KCrOsO6 [P312] by PET-OMat-S (machine-learned potential) (remark: without LO-TO splitting) => highest-frequency Γ mode without LO–TO splitting 776 cm^-1
Pd3AuY2 [P4mm] by HSE12 => bulk modulus B_0 104 GPa
InAg3P2O8 [C2/m], +3% biaxial strain in (001), no Poisson relaxation by GGA-PBEsol => calculated E_g^dir 1.260 eV
YbRuO3 [Pnma] by r²SCAN => a 5.715 Å, cell length b 7.583 Å, lattice parameter c 5.193 Å, D_calc 9.508 g/cc, mean distance to the closest neighbouring atom 2.068 Å
NaCl3 (sodium trichloride) [R-3m] by MS1 => cell volume per atom 29.3 Å³ per atom
WMoV4Ti2Ge4 [Cm], fixed Ti2V4MoWSi4 cell by r²SCAN => DOS within ~0.4 eV of E_F 0.630 states/eV per atom
Sn3Zn6In2Sr4Ge5 [Fmm2] by r²SCAN => cell volume per atom 23.1 Å³ per atom
IrTiSi [Pnma], [001] axis strained uniaxially by +0.5% by r²SCAN => DOS within ~0.4 eV of E_F 0.612 states/eV per atom, E(ε) − E(0) 0.301 meV per atom, axial stress under uniaxial loading (tensile positive) 1.509 GPa
Sc3PS2 [C2/c] by r²SCAN => DOS within ~0.4 eV of E_F 0.413 states/eV per atom
Co5Ni3Pt2 [Amm2], +4.5% shear strain between [010] and [001] by PET-OMat-S (machine-learned potential) => E(ε) − E(0) 6.992 meV per atom, σ_shear 4.111 GPa
RhIrMn3S8 [Cm], at 4 GPa by rMS-RPBEl => magnetic moment 0.84 μB per atom
gamma-tellurium dioxide, [010]–[100] shear strain: +4.5% by GLLB-SC => electron band mass 0.78 m_0
SrBaNa2B2O6 [Cm], (100) in-plane biaxial strain of +1% by HSE => cell volume per atom 13.2 Å³ per atom
Ag2POF5 [Imm2] by GGA-PBEsol => electron band mass 0.56 m_0
ordered Al4.5Ga1.5N [P-3m1] by GGA-PBEsol => calculated bandgap 0.00 eV
Ni5Mn3 [R-3m], at 2.5 GPa by GGA-PBEsol => calculated bandgap 0.00 eV
ZrHfSr2Sb4 [P2/m] by r²SCAN => D_calc 6.388 g/cc, mean distance to the closest neighbouring atom 3.038 Å, a 7.447 Å, cell length b 4.297 Å, lattice parameter c 7.966 Å, cell angle beta (conventional cell) 108.1 °
Ni2BaSi [Pmmn] by HSE => DOS within ~0.2 eV of E_F 0.293 states/eV per atom
Fe4IrCoSi2 [P-4m2] by GGA-PBEsol (remark: without LO-TO splitting) => highest-frequency Γ mode without LO–TO splitting 360 cm^-1
Ir6CrV [P4/mmm] by PBEsol+DMFT => maximum PM-phase persistent d-shell moment 1.191 Bohr magnetons, maximum equal-time d-shell moment 2.308 Bohr magnetons, ratio of the quasiparticle effective mass to the band mass 1.659
SiHBr3 [P6_3], at 8 GPa by HSE06+D3 => volumetric strain -37.12 %
HRhS2 [Pmn2_1] by PBEsol+DMFT => maximum PM-phase persistent d-shell moment 0.000 Bohr magnetons, maximum equal-time d-shell moment 1.173 Bohr magnetons
Al2Ga2As3Sb [P3m1] by HSE => calculated E_g^dir 0.615 eV, hole effective mass (harmonic mean over directions) 0.193 m_0, shear modulus (VRH average) 41.36 GPa, Young's modulus (Voigt–Reuss–Hill average) 103.1 GPa, elastic constant C11 128.4 GPa, elastic constant C12 43.34 GPa
Hg6S5Te [C2] by GGA-PBEsol => cell volume per atom 26.7 Å³ per atom